* W (Pm-3n), interstitial P, under 1 bar of P2, if no compound forms: RPBE on rescaled r2SCAN geometries (remark: not checked against measurements) base-10 logarithm of the solid solubility of phosphorus at 100 °C in atoms per matrix atom -46.7, base-10 logarithm of the solid solubility of phosphorus at 400 °C in atoms per matrix atom -28.2, base-10 logarithm of the solid solubility of phosphorus at 800 °C in atoms per matrix atom -19.5
* Pd (Fm-3m), vacancy-trapped phosphorus, vacancies in thermal equilibrium, P2 partial pressure of 1 bar, neglecting compound formation: r²SCAN (remark: not checked against measurements; run without spin, though r2SCAN would give the crystal moments; beyond the dilute limit, so only a formal value) base-10 logarithm of the solid solubility of phosphorus at 100 °C in atoms per matrix atom 23.0, base-10 logarithm of the solid solubility of phosphorus at 400 °C in atoms per matrix atom 11.4, base-10 logarithm of the solid solubility of phosphorus at 800 °C in atoms per matrix atom 6.0